Calculated properties

Crystal	Space group	Case	Functional	Electron affinity (EA) [eV]
GaMgAs	C2	(100)-oriented surface, 11.1 Å thick film	r2SCAN	4.22